Calculated properties

| Compound | System | Method | Remark | Result |
|---|---|---|---|---|
| amorphous In-Ga-Zn oxide (In:Ga:Zn = 3:1:2) | O atom (bonded to 1 In and 3 Zn at 1.96 to 2.07 Å), defect-free, quenched sample 5 | r2SCAN with semicore states | such values missed their lab check; a learned potential made the glass | ¹⁷O C_Q -3.10 MHz |
| underdense amorphous InGaZnO4 of density 5.53 g/cm³ | O atom (bonded to 1 In and 3 Zn at 1.88 to 2.12 Å), quenched sample no. 2, free of defects | LAK on r2SCAN geometries | such values missed their lab check; a learned potential made the glass | ¹⁷O C_Q -1.37 MHz |
| a-InGaO (In:Ga = 1:1) | O atom (bonded to 2 In and 1 Ga; 3.63 Å from the defect) at an O vacancy (charge 0; the missing O was bonded to 2 In and 1 Ga; nearest metals Ga at 1.5 Å, In at 1.7 Å, In at 2.7 Å, Ga at 3.1 Å and Ga at 3.2 Å) | DFT (r2SCAN) | such values missed their lab check; a learned potential made the glass | ¹⁷O C_Q 6.13 MHz; EFG tensor asymmetry 0.48 |
| a-InGaZnO (In:Ga:Zn = 1:4:1) | O atom (bonded to 1 In, 1 Ga and 1 Zn; 2.90 Å from the defect) at an O vacancy holding one H (charge +1; as H on metal; the missing O was bonded to 3 Ga; nearest metals Ga at 1.8 Å, Ga at 2.3 Å, Ga at 2.8 Å, Ga at 3.0 Å and Ga at 3.1 Å) | HSE06 on r2SCAN geometries | such values missed their lab check; a learned potential made the glass | ¹⁷O C_Q 5.85 MHz |
| amorphous In-Ga-Zn oxide (In:Ga:Zn = 2:1:1) | O atom (bonded to 1 In, 1 Ga and 1 Zn at 1.82 to 2.18 Å), defect-free, quenched sample 1 | HSE06 on r2SCAN geometries | such values missed their lab check; a learned potential made the glass | ¹⁷O C_Q 5.04 MHz |
| a-InGaZnO (In:Ga:Zn = 10:1:1) | O atom (bonded to 4 In; 3.90 Å from the defect) at interstitial H (charge +1; as a hydroxyl; nearest metals Ga at 2.4 Å, In at 2.6 Å, In at 2.9 Å, In at 3.1 Å and In at 3.3 Å) | DFT (r2SCAN) | such values missed their lab check; a learned potential made the glass; includes a lasting rearrangement of the glass | ¹⁷O C_Q 1.98 MHz; EFG tensor asymmetry 0.58 |
| a-InGaZnO (In:Ga:Zn = 4:2:3) | O atom (bonded to 2 In and 2 Ga; 2.98 Å from the defect) at an O vacancy holding one H (charge +1; as H on metal; the missing O was bonded to 3 In and 1 Zn; nearest metals In at 2.1 Å, In at 2.3 Å, Zn at 2.3 Å, In at 2.4 Å and Zn at 3.2 Å) | HSE06 on r2SCAN geometries | such values missed their lab check; a learned potential made the glass | ¹⁷O C_Q 3.15 MHz |
| amorphous In-Ga-Zn oxide (In:Ga:Zn = 1:3:2) | O atom (bonded to 1 In and 2 Ga at 1.83 to 2.30 Å), defect-free, quenched sample 3 | r2SCAN with semicore states | such values missed their lab check; a learned potential made the glass | ¹⁷O C_Q -2.77 MHz |
| a-GaZnO (Ga:Zn = 1:2) | O atom (bonded to 1 Ga and 3 Zn at 1.92 to 2.39 Å), quenched sample no. 1, free of defects | LAK on r2SCAN geometries | such values missed their lab check; a learned potential made the glass | ¹⁷O C_Q -2.85 MHz |
| amorphous Ga2O3 | O atom (bonded to 3 Ga; 3.20 Å from the defect) at an O vacancy (charge 0; the missing O was bonded to 2 Ga; nearest metals Ga at 1.3 Å, Ga at 1.6 Å, Ga at 3.0 Å, Ga at 3.5 Å and Ga at 3.7 Å) | LAK on r2SCAN geometries | such values missed their lab check; a learned potential made the glass; includes a lasting rearrangement of the glass | ¹⁷O C_Q 5.15 MHz |
| a-GaZnO (Ga:Zn = 2:1) | O atom (bonded to 3 Ga at 1.84 to 1.99 Å), quenched sample no. 1, free of defects | DFT (r2SCAN) | such values missed their lab check; a learned potential made the glass | ¹⁷O C_Q 6.71 MHz; EFG tensor asymmetry 0.33 |
| amorphous In-Ga-Zn oxide (In:Ga:Zn = 3:1:1) | O atom (bonded to 2 In, 1 Ga and 1 Zn; 2.84 Å from the defect) at interstitial H (charge -1; as H on metal; nearest metals In at 1.8 Å, Ga at 1.9 Å, In at 2.8 Å, In at 3.0 Å and In at 3.2 Å) | LAK on r2SCAN geometries | such values missed their lab check; a learned potential made the glass; usually not the lowest form at this charge | ¹⁷O C_Q -2.23 MHz |
| a-InGaZnO (In:Ga:Zn = 5:1:6) | O atom (bonded to 2 In and 2 Zn; 3.75 Å from the defect) at an O vacancy (charge 0; the missing O was bonded to 1 In, 1 Ga and 2 Zn; nearest metals Ga at 1.5 Å, In at 2.0 Å, Zn at 2.1 Å, Zn at 2.8 Å and Zn at 2.9 Å) | LAK on r2SCAN geometries | such values missed their lab check; a learned potential made the glass | ¹⁷O C_Q -2.40 MHz |
| amorphous In-Zn oxide (In:Zn = 1:5) | O atom (neighbours Zn at 1.95 Å (which has 4 O), Zn at 2.03 Å (4 O), Zn at 2.07 Å (4 O), In at 2.14 Å (4 O); 2.54 Å from the defect) at an O vacancy holding one H (charge +1; as H on metal; the missing O was bonded to 1 In and 4 Zn; nearest metals Zn at 1.8 Å, Zn at 2.2 Å, In at 2.2 Å, Zn at 2.6 Å and Zn at 2.7 Å) | DFT (r2SCAN) | such values missed their lab check; a learned potential made the glass; the sign means little, as η is near 1 | ¹⁷O C_Q 1.20 MHz; EFG tensor asymmetry 0.89 |
| a-InGaZnO (In:Ga:Zn = 1:1:2) | O atom (bonded to 1 In and 2 Ga; 2.79 Å from the defect) at interstitial H (charge +1; as a hydroxyl; nearest metals Zn at 2.3 Å, Ga at 2.4 Å, Ga at 2.7 Å, Zn at 2.9 Å and Zn at 3.1 Å) | LAK on r2SCAN geometries | such values missed their lab check; a learned potential made the glass; includes a lasting rearrangement of the glass | ¹⁷O C_Q 4.94 MHz |
| a-InGaZnO (In:Ga:Zn = 1:2:1) | O atom (bonded to 3 Ga and 1 Zn; to 2 Ga and 1 Zn without the defect; 3.27 Å from the defect) at an O vacancy holding one H (charge -1; as H on metal; the missing O was bonded to 3 Ga; nearest metals In at 1.6 Å, Zn at 1.7 Å, In at 2.6 Å, Ga at 2.7 Å and Zn at 3.9 Å) | DFT (r2SCAN) | such values missed their lab check; a learned potential made the glass; metals trap two of the electrons, and in HSE06 such forms are almost never as stable as charge +1 | ¹⁷O C_Q 2.59 MHz; EFG tensor asymmetry 0.67 |
| a-InGaZnO (In:Ga:Zn = 2:2:1) | O atom (bonded to 2 In and 1 Zn at 1.92 to 2.08 Å), quenched sample no. 4, free of defects | r2SCAN with semicore states | such values missed their lab check; a learned potential made the glass | ¹⁷O C_Q 4.72 MHz |
| a-InGaO (In:Ga = 1:5) | O atom (bonded to 3 Ga at 1.81 to 2.31 Å), quenched sample no. 2, free of defects | r2SCAN with semicore states | such values missed their lab check; a learned potential made the glass; the sign means little, as η is near 1 | ¹⁷O C_Q -4.99 MHz |